Computed values

We ran r²SCAN+U on monoclinic ZnMnO(PO4) (C2/c, monoclinic) (for T = 300 K) and found that its frequency below which heat is carried (50%) is 131 cm-1 and its frequency below which heat is carried (90%) is 547 cm-1. We ran DFT (r2SCAN) on hexagonal WC (for T = 600 K) (remark: metallic, and in good metals electrons carry most of the heat; by r2SCAN, their part is 57 W/(m K) at 300 K; the lattice part leaves out scattering by electrons, so may be too high) and found that its lattice thermal conductivity (a) is 210 W/(m K), its lattice thermal conductivity (b) is 210 W/(m K) and its lattice thermal conductivity (c) is 240 W/(m K). We ran DFT (r2SCAN) on orthorhombic Cu2AsSeS2 (Cmc21, orthorhombic) (remark: has imaginary modes; without LO-TO splitting) and found that its highest zone-center phonon frequency is 315 cm-1. When 6H-ZnS (P63mc) is calculated with DFT (r2SCAN), the compliances at 0 K (S11 + S12) is 6.26 1/TPa, the compliances at 0 K (S13) is -1.89 1/TPa and the compliances at 0 K (S33) is 8.01 1/TPa.